First-principles data

Q: What does r²SCAN give for an O atom (neighbours Ga at 1.84 Å (which has 3 O), Ga at 1.87 Å (4 O), In at 2.34 Å (5 O); 2.59 Å from the defect) at an O vacancy holding two H (charge 0; as two H on metals; the missing O was bonded to 2 In, 1 Ga and 1 Zn; nearest metals In at 2.0 Å, Ga at 2.3 Å, In at 2.5 Å, Zn at 2.5 Å and Zn at 3.4 Å) in amorphous InGaZnO4 of low density (4.75 g/cm³) (remark: such values missed their lab check; a learned potential made the glass)?
A: The quadrupole coupling C_Q of ¹⁷O is 5.23 MHz and the field-gradient asymmetry η is 0.40.